When a Ga atom (neighbours O at 1.96, 1.97, 2.00 and 2.01 Å; H at 1.58 Å; nearest metal Zn at 2.93 Å; 1.58 Å from the defect) at interstitial H (charge -1; as H on metal; nearest metals Ga at 1.6 Å, In at 2.7 Å, Ga at 2.7 Å, Ga at 2.9 Å and Zn at 2.9 Å) in low-density amorphous InGaZnO4 (5.24 g/cm³) is calculated with LAK on r2SCAN geometries (remark: such values missed their lab check; a learned potential made the glass; usually not the lowest form at this charge), the ⁷¹Ga quadrupolar coupling constant C_Q is -29.9 MHz and the η (EFG) is 0.74.